Simulation summary

| compound | system | method | remark | result |
|---|---|---|---|---|
| a-In-Ga-O (cation ratio In:Ga = 1:2) | O atom (neighbours Ga at 1.79 Å (which has 3 O), In at 2.12 Å (5 O), In at 2.22 Å (7 O); 2.72 Å from the defect) at an O vacancy (charge +1; the missing O was bonded to 2 Ga; nearest metals Ga at 1.7 Å, Ga at 1.9 Å, Ga at 2.6 Å, In at 3.3 Å and In at 3.6 Å) | LAK on r²SCAN geometries | a learned potential made the glass; this form is never the stable one in HSE06 | integrated s spin density within the atom's PAW sphere 0.006 electrons; p-projected spin density integrated over the atomic PAW sphere 0.078 electrons |
| aqueous cleavage of the Si-C bond of Si(OH)3-CH2OH (a cluster model of a low-k film, as made or after a plasma) by acid hydrolysis with H3O⁺ | dissociative mechanism, 3 additional explicit waters, etchant concentration 1 mol/L | B3LYP-D4/C-PCM | this method missed its lab check; probably too high, as the hydronium must stay beside the bond | Gibbs free energy rise ΔG (25 °C, between the two barrier-defining points of ωB97M-V) 184.4 kJ/mol |
| porous low-k organosilicate glass (SiCOH) with two methyl groups per three Si atoms (simulated as Si$_{27}$C$_{18}$O$_{45}$H$_{54}$) | reaction Si-O + HCl → Si-Cl + H-O of one molecule with one Si-O bond, one bond chosen for a low TS, 1.64 Å long, coordination 3 O + 1 C at the attacked Si and 2 Si at the leaving O, angle at that O 133° | r²SCAN+rVV10 | this method missed its lab check on reaction energies; the glass is a bond-switching model | energy change on reaction, starting from the free gas and the gas-free glass (negative when favoured) 0.04 eV |
| O-site vacancy in 2:1 In:Ga amorphous oxide (cation atomic ratio) | avg. over sites | HISS + transition-state theory with r²SCAN prefactors | a learned potential made the glass; not checked against measurements | log10 of the vacancy jump rate in Hz at 100 °C, lowest-barrier jump, charge state +2 4.6; log10 of the vacancy jump rate in Hz at 250 °C, lowest-barrier jump, charge state +2 7.0; log10 of the vacancy jump rate in Hz at 400 °C, lowest-barrier jump, charge state +2 8.2 |
| gaseous AlMe(NHtBu)⁻ | singlet, anion of: (tert-butylamido)(methyl)aluminium | ωB97X-D3(BJ) | - | Hirshfeld charge of the aluminum atom -0.17 e; methyl ligand charge (Hirshfeld) -0.40 e; Hirshfeld charge on the tert-butylamido ligand -0.43 e |
| amorphous Al2O3 with 7.2 OH per nm² | reaction O-H* + MoCl5 → O-MoCl4* + HCl at a full inhibitor layer of butylsilane (bound by SiH3(nBu) + H* → SiC4H11* + H2; 2.7 per nm²), less one molecule per cell,, 1.11 nm² cell, gas at 10 Pa | transition-state theory on HSE06-D3(BJ)//r²SCAN+rVV10 | not checked against measurements; one patch of a glass that a learned potential made; the slab has a lower form; with estimated vibrations | log10 of net reaction events per site per second at 250 °C, disregarding competing reactions 3.0; log10 of net reaction events per site per second at 400 °C, disregarding competing reactions 2.1; log10 of net reaction events per site per second at 550 °C, disregarding competing reactions 1.6 |
| amorphous InGaZnO_x (In/Ga/Zn molar ratio 2/3/1) | O atom (bonded to 2 Ga and 1 Zn; 2.45 Å from the defect) at an O vacancy holding two H (charge +2; as one H on metal and a hydroxyl; the missing O was bonded to 1 In and 2 Ga; nearest metals Ga at 2.0 Å, In at 2.0 Å, Ga at 2.5 Å, Zn at 3.5 Å and Ga at 3.5 Å) | r2SCAN | not checked against measurements; a learned potential made the glass; without the cell's charged background, about 0.2 eV higher per unit of positive charge; with the core hole its sign may differ | initial-state ΔBE(O 1s) vs. the O mean in the defect-free film -0.13 eV; O 1s binding energy shift without final-state effects, relative to the same atom in the absence of the defect 0.43 eV |
| clean Rh(111) | C atom (in C2H5; bonded to 2 H and C, and to 2 Rh of the surface; one of 2 alike) of reacted GaEt3 (split into C2H5Ga (on Rh) and 2 × C2H5 (on Rh)), surface concentration Γ = 1.01 nm⁻² | r²SCAN ΔSCF on r²SCAN+rVV10 geometries | not checked against measurements; other products may be lower | core-level C 1s binding-energy shift (relative to C bonded to 2 H, C and Ga in gaseous GaEt3, after adding the adsorbate-free surface's work function) -0.46 eV; initial-state part of the C 1s shift (relative to C bonded to 2 H, C and Ga in gaseous GaEt3, after adding the adsorbate-free surface's work function) 2.53 eV; final-state (screening) part of the C 1s shift (relative to C bonded to 2 H, C and Ga in gaseous GaEt3, after adding the adsorbate-free surface's work function) -2.99 eV |
| clean (001) surface of C54-type TiSi$_{2}$ | MoCl5 adsorbed on a full inhibitor layer of butylphosphonic acid (bound by BuPO3H2 → PC4H10O3* + H*; 3.8 per nm²), 1.57 nm² supercell | transition-state theory on r²SCAN+rVV10 | not checked against measurements; each molecule is taken to wait as the bound ion; the adsorbed precursor is ionized, so this holds only at about one per cell; the slab has a lower form; with estimated vibrations | Arrhenius desorption activation energy of the intact molecule at 400 °C 2.00 eV; base-10 logarithm of the Arrhenius A factor for non-dissociative desorption in s⁻¹ at 400 °C 16.8; 250 °C rate constant for desorption as the intact molecule, as log10(k/s⁻¹) -2.5; 400 °C rate constant for desorption as the intact molecule, as log10(k/s⁻¹) 1.8; 550 °C rate constant for desorption as the intact molecule, as log10(k/s⁻¹) 4.6 |
| amorphous In-Ga-Zn oxide (In:Ga:Zn = 4:2:3) | Zn atom (bonded to 5 O; 2.75 Å from the defect) at interstitial H (charge -1; as a hydroxyl; nearest metals Ga at 2.4 Å, Zn at 2.6 Å, Zn at 2.8 Å, In at 2.9 Å and Ga at 3.0 Å) | HSE06 on r²SCAN geometries | such values missed their lab check; a learned potential made the glass; metals trap two of the electrons, and in HSE06 such forms are almost never as stable as charge +1 | ⁶⁷Zn NMR quadrupolar coupling parameter C_Q 14.8 MHz |
| reaction Ru(cod)* + O* → Ru(cyclo[CCH2CH2CHCHCH2CH2CH])* + OH* on Ru(0001) | cod: 1,5-cyclooctadiene | r²SCAN+rVV10//rev-vdW-DF2 | the same calculation in rev-vdW-DF2 missed its lab check | activation energy relative to the separately adsorbed reactants 1.29 eV |
| gas-phase reaction CrO2(NMe2)2 → CrO2H(NMe2) + MeN=CH2 | - | transition-state theory on ωB97M(2)//PBE0-D3(BJ) | not checked against measurements | decadic logarithm of k∞ in s⁻¹ at a temperature of 200 °C -10.1; decadic logarithm of k∞ in s⁻¹ at a temperature of 300 °C -6.0; decadic logarithm of k∞ in s⁻¹ at a temperature of 400 °C -3.1 |